Computed values

YF₃ surface with (010) orientation, reaction Y(CH3)2* + F* + CH4(g) → Y(CH3)3* + HF(g) at a top Y atom (originally bonded to 8 F), 1.66 nm² cell; rev-vdW-DF2//r2SCAN+rVV10 (remark: not checked against measurements); reaction energy of ligand uptake: 3.78 eV
GaF3(01-12) with one added GaF3 unit, reaction Ga* + F* + Sn(acac)2(g) → Ga(acac)* + SnF(acac)(g) at the added Ga atom (originally bonded to 6 F), 2.01 nm² cell; r2SCAN+rVV10 (remark: not checked against measurements); reaction energy of ligand uptake: -1.13 eV
amorphous AlOF, reaction Al* + F* + Hhfac(g) → Al(hfac)* + HF(g) at a top Al atom (originally bonded to 4 F and 2 O), in a rebuilt form of the surface, 1.39 nm² cell; rev-vdW-DF2//r2SCAN+rVV10 (remark: not checked against measurements; a state may be metastable; one site of one small amorphous model); reaction energy of ligand uptake: -0.22 eV
fluorinated (101̄0)-oriented wurtzite ZnO, fluorine areal density 11.9×10¹⁴ cm⁻², reaction Zn* + F* + HBr(g) → ZnBr* + HF(g) at a top Zn atom (originally bonded to 4 F and 1 O), 1.34 nm² cell; RPBE//r2SCAN+rVV10 (remark: not checked against measurements; the surface is metastable, as it has a lower form); reaction energy of ligand uptake: -0.49 eV
amorphous AlF3, reaction AlCl* + F* + HCl(g) → AlCl2* + HF(g) at a top Al atom (originally bonded to 5 F), 1.39 nm² cell; r2SCAN+rVV10 (remark: not checked against measurements; one site of one small amorphous model); reaction energy of ligand uptake: 0.49 eV
fluorine-passivated β-Ga₂O₃(010) with 11.6 fluorine atoms per nm², reaction GaCl* + F* + SiCl4(g) → GaCl2* + SiFCl3(g) at a top Ga atom (originally bonded to 3 F and 2 O), 1.37 nm² cell; rev-vdW-DF2//r2SCAN+rVV10 (remark: not checked against measurements; a state may be metastable; the surface is metastable, as it has a lower form); reaction energy of ligand uptake: -0.53 eV
InF3(01-12), reaction In(acac)2* + F* + Sn(acac)2(g) → In(acac)3* + SnF(acac)(g) at a top In atom (originally bonded to 6 F), 1.17 nm² cell; RPBE//r2SCAN+rVV10 (remark: not checked against measurements; a state may be metastable; crowded by its periodic images); reaction energy of ligand uptake: 1.62 eV
bare MnO(100) surface, reaction Mn* + Hacac(g) → Mn(acac)* + H* (on O) at a top Mn atom (originally bonded to 5 O), 1.35 nm² cell; RPBE//r2SCAN+rVV10 (remark: not checked against measurements); reaction energy of ligand uptake: -0.14 eV
amorphous HfO2 with 6.7 F per nm², reaction HfH2* + F* + H2(g) → HfH3* + HF(g) at a top Hf atom (originally bonded to 5 F and 1 O), 1.19 nm² cell; RPBE//r2SCAN+rVV10 (remark: not checked against measurements; one patch of a glass that a learned potential made; the surface is metastable, as it has a lower form); reaction energy of ligand uptake: 1.76 eV
β-ZrF₄ (100) surface, reaction Zr(CH3)3* + F* + CH4(g) → Zr(CH3)4* + HF(g) at a top Zr atom (originally bonded to 6 F), 1.54 nm² cell; rev-vdW-DF2//r2SCAN+rVV10 (remark: not checked against measurements); reaction energy of ligand uptake: 2.97 eV
ZnF2(110), reaction Zn* + F* + Al(CH3)3(g) → Zn(CH3)* + AlF(CH3)2(g) at a top Zn atom (originally bonded to 5 F), 1.65 nm² cell; HSE06-D3(BJ)//r2SCAN+rVV10 (remark: not checked against measurements); reaction energy of ligand uptake: -0.12 eV
fluorinated α-Al₂O₃(0001), θ(F) = 10.2 nm⁻², reaction Al(HCOO)2* + F* + HCOOH(g) → Al(HCOO)3* + HF(g) at a top Al atom (originally bonded to 3 F and 3 O), in a rebuilt form of the surface, 1.37 nm² cell; r2SCAN+rVV10 (remark: not checked against measurements; the starting site has a lower form; the surface has many rebuilt forms, and lower ones may exist); reaction energy of ligand uptake: 0.38 eV
β-ZrF₄ (100) surface, reaction Zr* + F* + Hacac(g) → Zr(acac)* + HF(g) at a top Zr atom (originally bonded to 6 F), 1.54 nm² cell; HSE06-D3(BJ)//r2SCAN+rVV10 (remark: not checked against measurements); reaction energy of ligand uptake: -1.10 eV
alpha-cristobalite SiO₂ (101) surface bearing 4.9 F per square nanometre, reaction Si* + F* + SiCl4(g) → SiCl* + SiFCl3(g) at a top Si atom (originally bonded to 3 O and 1 F), 1.63 nm² cell; HSE06-D3(BJ)//r2SCAN+rVV10 (remark: not checked against measurements); reaction energy of ligand uptake: -0.02 eV
LaF₃ surface with (0001) orientation, reaction LaBr* + F* + HBr(g) → LaBr2* + HF(g) at a top La atom (originally bonded to 9 F), 1.33 nm² cell; HSE06-D3(BJ)//r2SCAN+rVV10 (remark: not checked against measurements); reaction energy of ligand uptake: -0.42 eV
fluorinated rutile SnO2(110), with 9.3 F per nm², reaction SnH* + F* + H2(g) → SnH2* + HF(g) at a top Sn atom (originally bonded to 5 O and 1 F), 1.29 nm² cell; r2SCAN+rVV10 (remark: not checked against measurements; a state may be metastable; sensitive to the slab's thickness); reaction energy of ligand uptake: 2.58 eV